With binary-encounter-Bethe (BEB) theory on Hartree-Fock orbitals with an ωB97M-V threshold, we obtain for gaseous BMe2(NEt2) (name: (diethylamino)dimethylborane) (remark: not checked against measurements) a peak electron-impact total ionization cross section (TICS) of 20.4 Å² and an electron energy at which the ionization cross section peaks of 76 eV.
With optB88-vdW//rev-vdW-DF2, we obtain for conversion of surface-bound cyclo[CCH(O)CHCHCHCH] to cyclo[CCCH(O)CHCHCH] by O adatoms, with OH* as co-product, on Rh(211) (remark: not checked against measurements) a reaction energy E$_{rxn}$, non-interacting separate adsorbates of -0.17 eV.
Calculations on substitutional Be on the B site in Al$_{7}$BN$_{8}$ (space group Cm, No. 8) (ordered alloy) with r2SCAN with HSE06 band edges + a polaron self-interaction correction (remark: such peaks were too low in GaN; this method missed its lab check on levels) yield a free-to-bound emission peak (radiative electron capture, initial q = 0) of 2.98 eV.
Calculations on substitutional Fe on the Al site in alpha-Al$_{2}$O$_{3}$ (charge +1, spin 1, about C1 symmetry, nucleus: O with 3 Al at 1.88 to 2.01 Å and 1 Fe at 1.92 Å, 1.92 Å from the atom with the most spin) with r2SCAN on HSE06 geometries (remark: in a test radical the isotropic part was over 25% off the all-electron value) yield a ¹⁷O isotropic hyperfine coupling constant of -0.44 MHz and an anisotropic ¹⁷O hyperfine coupling constant b (A∥ = a + 2b) of 2.89 MHz.
With r2SCAN+rVV10, we obtain for a vacancy of S beside a vacancy of S across the layer in free-standing monolayer 1T-ZrS2 (remark: a shallow level, mostly set by the cell's size; depends on the cell's size; the same atoms are lower as another defect; such values missed their lab check) a transition level ε(+/0) measured from the VBM of 1.34 eV, a transition level ε(+/0) measured down from the CBM of 0.19 eV and a position of the +1/0 defect transition level relative to E$_{vac}$ of -5.46 eV.
Calculations on substitutional Na on the Mo site in 2H-MoSe$_{2}$ (space group P6$_{3}$/mmc, No. 194) with HSE06 (remark: a less sure level) yield a transition level ε(0/-) measured from the VBM of 0.33 eV, a transition level ε(0/-) measured down from the CBM of 1.08 eV, a transition level ε(-/2-) measured from the VBM of 0.91 eV and a transition level ε(-/2-) measured down from the CBM of 0.50 eV.
Calculations on one N atom replacing one O atom in amorphous In-Ga-Zn oxide (In:Ga:Zn atomic ratio 1:3:2) (3-fold O site, pre-defect distances 1.86/1.89 Å to Ga and 2.19 Å to In) with HSE06 (remark: a learned potential made the glass; not checked against measurements, and a related check on crystals missed; one site in one model; includes a lasting rearrangement of the glass) yield a transition level ε(+/-) measured from the VBM of 1.55 eV.
With rev-vdW-DF2, we obtain for Sb on Sn's site beside a vacancy of S in free-standing monolayer 1T-SnS2 (remark: such values missed their lab check) a transition level ε(2+/+) measured from the VBM of -0.60 eV, a transition level ε(2+/+) measured down from the CBM of 2.08 eV, a position of the +2/+1 defect transition level relative to E$_{vac}$ of -7.54 eV, a transition level ε(+/0) measured from the VBM of 1.12 eV, a transition level ε(+/0) measured down from the CBM of 0.36 eV and a position of the +1/0 defect transition level relative to E$_{vac}$ of -5.82 eV.
Calculations on Al on Si's site next to B on Si's site in 4H-SiC (space group P63mc) (4H polytype, charge 0, Cs symmetry, local vibrational mode: the 2nd highest of 3, in a phonon gap) with r2SCAN (remark: its lab check passed, but had no case like this; the structure may be metastable in r2SCAN) yield a harmonic frequency ω of 690 cm^-1, a harmonic LVM frequency for ¹⁰B instead of ¹¹B at the defect B site of 694 cm^-1 and a harmonic wavenumber for ¹²C → ¹³C isotopic substitution at a site 1.68 Å from the B atom of the defect of 680 cm^-1.
Calculations on polar Pca2₁ Hf$_{0.5}$Zr$_{0.5}$O$_{2}$ with cation-site La and anion-site F fractions of 6.25% and 3.12% respectively (all stresses relaxed to zero, one SQS model Hf$_{15}$Zr$_{15}$La$_{2}$O$_{62}$F$_{2}$, homogeneous (not domain-wall) switching with polar and spacer layers swapped) with r2SCAN+rVV10 (remark: not checked against measurements) yield a ΔE between final and initial polarization states, E$_{final}$ − E$_{initial}$, with dopants kept on their original sites of 31.7 meV per formula unit and a ½ΔP on switching, c-axis component of 48.9 μC/cm².
Calculations on Bi_3 cluster adsorbed on Cu(100) (lowest-energy isomer identified, without surface reaction) with RPBE (remark: the same calculation in r2SCAN+rVV10 missed its lab check) yield an energy gain per atom on clustering of isolated adatoms (positive if clustering is favourable) of 0.08 eV, an E_(N−1) + E$_{1}$ − E$_{N}$ (adsorbed clusters and isolated adatom) of 0.03 eV and an E$_{b}$ = (E$_{slab}$ + n E$_{atom}$ − E$_{cluster}$/slab)/n of 2.75 eV.
Calculations on H$_{3}$PO$_{4}$-assisted hydrolysis of the Si–N bond in the SiCN cluster model Si(NH$_{2}$)$_{3}$-N(CH$_{3}$)$_{2}$ in aqueous solution (extra explicit waters: 3, etchant: 1 M, mechanism: associative) with PBE0-D3(BJ)/SMD//B3LYP-D4 (remark: this method missed its lab check) yield a G$_{rel}$ of the reactant complex (RC) at 25 °C, with the infinitely separated reactants set to zero of -47.2 kJ mol⁻¹, a Gibbs free energy difference ΔG at 25 °C of transition state 1 (Si-O formation accompanied by H transfer) with respect to the sum of the isolated reactants of -13.7 kJ mol⁻¹, a G$_{rel}$ of the 1st intermediate (adduct, T = 25 °C, referenced to separated reactants) of -93.4 kJ mol⁻¹, a ΔG(separated reactants → TS2) at 25 °C with 2 H transfers in TS2 of -73.0 kJ mol⁻¹, a Gibbs free energy of the second intermediate (adduct) relative to the separated reactants at 25 °C of -82.5 kJ mol⁻¹ and a free energy of the third transition state (Si–O bond forming, hydrogen transfer) with respect to the isolated reactants at 25 °C of -34.4 kJ mol⁻¹.
Calculations on aqueous [Ta(C5H7O2)(OH)4] (octahedral, singlet, ligand bound by 2 carbonyl O; ligand, in any protonation state: acetylacetonate) with B3LYP-D4/C-PCM with no outer waters yield a maximum harmonic vibrational wavenumber of 3832 cm^-1.
With ωB97X-D3(BJ), we obtain for the product complex of the gas-phase ligand exchange GeCl4 + Al(N(CH3)2)3 → GeCl3N(CH3)2 + Al(N(CH3)2)2Cl (singlet) an entropy with respect to the infinitely separated reactants (298 K, 1 bar) of -201.6 J/(mol K), a Ge–N bond length (additional bond between the reactants) of 2.03 Å, a Mayer bond order of the extra germanium–nitrogen bond connecting the two reactant fragments of 0.65 and a net charge of the first reactant fragment from Hirshfeld population analysis of -0.27 e.
With r2SCAN+rVV10, we obtain for AlMe2Cl on clean NiO(100) (non-dissociative adsorption, θ = 0.73 nm⁻²) (remark: no Hubbard U) a net atoms-in-molecules (Bader) charge on the adsorbate of 0.17 e, a vacuum level shift ΔE$_{vac}$ due to adsorption of 0.30 eV and an absolute Hirshfeld spin moment of the adsorbate of 0.07 Bohr magnetons.
With HSE06 on r2SCAN geometries, we obtain for an O atom (bonded to 2 Ga and 1 Zn; to 1 In, 1 Ga and 1 Zn without the defect; 3.95 Å from the defect) at an O vacancy holding one H (charge -1; as H on metal; the missing O was bonded to 1 In, 1 Ga and 2 Zn; nearest metals Zn at 1.8 Å, In at 2.0 Å, Ga at 2.2 Å, Zn at 2.3 Å and In at 3.4 Å) in amorphous InGaZnO4 (cooled at 270 K/ps) (remark: such values missed their lab check; a learned potential made the glass; it may ionize in a larger cell; metals trap two of the electrons, and in HSE06 such forms are almost never as stable as charge +1; includes a lasting rearrangement of the glass) an oxygen-17 quadrupolar coupling C_Q of 5.34 MHz.
Calculations on gaseous RuH(PF3)2⁻ (singlet, anion of: hydridobis(trifluorophosphine)ruthenium) with PBE0-D3(BJ)//ωB97X-D3(BJ) yield an E(triplet) − E(singlet) of 0.42 eV.
With HSE06, we obtain for wurtzite-structure AlN with 20.8% of its cation sites occupied by B (stress-free, Al$_{38}$B$_{10}$N$_{48}$ SQS supercell, one configuration) (remark: this method missed its lab check) a calculated bandgap energy (counting any defect levels) of 5.77 eV.
With PBEsol on HSE06 geometries, we obtain for an interstitial Cu atom in α-quartz SiO$_{2}$ (space group P3$_{2}$21, No. 154) (charge 0, spin 1/2, about C2 symmetry, nucleus: O with 2 Si at 1.63 to 1.64 Å and 1 Cu at 2.15 Å, 2.15 Å from the atom with the most spin, mean of 2 alike) (remark: this charge is never the stable one) a ¹⁷O isotropic hyperfine coupling constant of -32.0 MHz, an anisotropic ¹⁷O hyperfine coupling constant b (A∥ = a + 2b) of -2.23 MHz, an electric quadrupole interaction constant eQV_zz/h of O-17 of -4.76 MHz and an integrated spin magnetization in the atom's Voronoi volume of 0.022 electrons.
Calculations on Gd-substituted polar orthorhombic HfO$_{2}$ with Gd on 6.25% of cation sites and 1.56% of the O sites vacant to compensate it (ε$_{biax}$ = -1%, (001) film, one Hf$_{30}$Gd$_{2}$O$_{63}$ SQS, monodomain, axes: 1 long, 3 along P (P = 0 in fluorite)) with r2SCAN+rVV10 (remark: not checked against measurements) yield a piezoelectric tensor component e$_{33}$ of -1.17 C/m2, a piezoelectric tensor component e$_{31}$ of -1.04 C/m2, a piezoelectric tensor component e$_{32}$ of -1.45 C/m2, a piezoelectric tensor component e$_{15}$ of -0.09 C/m2 and a piezoelectric tensor component e$_{24}$ of 0.68 C/m2.
Calculations on the reaction GeH2(g) → GeH2* (addition to dangling bonds; the Ge atom bridges the two sites) at two bonded surface atoms (bare Ge and bare Ge) on otherwise H-passivated Ge(110) surface (1.36 nm² supercell) with HSE06-D3(BJ)//r2SCAN+rVV10 with a ωB97M-V cluster correction (remark: not checked against measurements) yield a reaction energy ΔE, separated reactants → product of -1.98 eV.
Calculations on a free pair of neutral sodium and chlorine atoms (lowest-energy state found, zero impact parameter, as a function of c.m. collision energy) with scalar-relativistic CCSD(T) (remark: not checked against measurements) yield a distance of closest approach at 1000 eV of 0.383 Å and a distance of closest approach at 3000 eV of 0.2337 Å.
Calculations on the reaction Mo(OH)Cl4* → MoOCl4* + H* on Mo/N-terminated β-Mo2N(001) with r2SCAN+rVV10//rev-vdW-DF2 (remark: this method puts whole depositions too far uphill; may include the slab's own magnetism) yield a reaction energy E$_{rxn}$, non-interacting separate adsorbates of -0.16 eV.
With rev-vdW-DF2, we obtain for gaseous Hf(C15H27NSi)(C5H5)(Me) (C15H27NSi has SMILES Cc1c(C)c(C)[c-]([Si](C)(C)[N-]C(C)(C)C)c1C) (from the crystal with space group Pna21, 4 formula units per primitive cell, hypothetical packing copied from the Zr analogue, an ordered model of a disordered crystal) a dipole moment magnitude of 1.65 D, an average Hf-N bond distance of 2.120 Å and an average Hf-C bond distance of 2.509 Å.